First-principles data

Tl2SeO3 (space group Cm)
functional: r²SCAN+rVV10
mass density: 7.58 g cm⁻³
cohesive energy of the solid: 3.59 eV/atom

Co2Fe3AlO8 (space group R3m)
functional: PBE+U
V/N: 11 Å³ per atom

Cs2TeO3 (space group P-3m1)
functional: DFT-PBE
formation energy from the elements: -1.5 eV/atom

WTe2 (space group P-3m1)
functional: DFT-HSE06
calculated direct gap E_g^dir: 1.41 eV

Ba3Nb2O8 (space group C2/m)
functional: DFT-r2SCAN
mass density: 5.73 g cm⁻³
cohesive energy of the solid: 6.28 eV/atom

GdCoO3 (space group Pnma)
functional: DFT-PBE
net magnetization: 0.0 μ_B/atom

ScOsB2 (space group Pnma)
functional: DFT-PBE
V/N: 11 Å³ per atom

ZrNBr (space group R-3m)
functional: DFT-HSE06
calculated direct gap E_g^dir: 3.04 eV

LiYSiO4 (space group I-4)
functional: DFT-HSE06
calculated band gap: 6.6 eV

V3Os2Be2 (space group Cmm2)
functional: DFT-r2SCAN
maximum local moment m_max: 0.48 Bohr magnetons
J_s: 0.00 T
absolute DOS spin polarization at E_F: 0.0 %
E(lowest non-FM order) − E(FM): 0.0 meV per magnetic atom

CsAgCu2Te2 (space group P-1)
functional: r²SCAN+rVV10
G: 15 GPa
elastic modulus (E): 39 GPa

Mn3Re2Cl14 (space group C2)
functional: r²SCAN+rVV10
mass density: 3.98 g cm⁻³
formation energy ΔE_cp relative to the most competing phases: 7 meV atom⁻¹
cohesive energy of the solid: 3.61 eV/atom